DFT (r2SCAN) run on Li2ZnF4 in Fd-3m finished: frequency of the most intense Raman mode above 50 cm⁻¹ = 527 cm-1, Raman scattering efficiency of the strongest peak above 50 cm⁻¹ = 18.1 10⁻⁹ per cm and steradian, Raman efficiency summed over all non-longitudinal modes above 50 cm⁻¹ = 26.3 10⁻⁹ per cm and steradian, integrated intensity of the strongest Raman mode normalized to the total spectral area = 69 %, highest Γ-point phonon frequency without LO–TO splitting = 536 cm-1
r2SCAN+rVV10 run on tetragonal barium triselenide (BaSe3) in No. 113 finished: frequency of the most intense Raman mode above 50 cm⁻¹ = 239 cm-1, Raman scattering efficiency of the strongest peak above 50 cm⁻¹ = 8821.1 10⁻⁹ per cm and steradian, Raman efficiency summed over all non-longitudinal modes above 50 cm⁻¹ = 19978.9 10⁻⁹ per cm and steradian, integrated intensity of the strongest Raman mode normalized to the total spectral area = 44 %, highest Γ-point phonon frequency without LO–TO splitting = 253 cm-1
DFT (r2SCAN) run on monoclinic LiSi6N4 in No. 9 (remark: with a line 94% as strong at 973 cm⁻¹) finished: frequency of the most intense Raman mode above 50 cm⁻¹ = 476 cm-1
DFT (r2SCAN) run on tetragonal Hf2KN3 in No. 139 (remark: with a line 68% as strong at 173 cm⁻¹) finished: frequency of the most intense Raman mode above 50 cm⁻¹ = 621 cm-1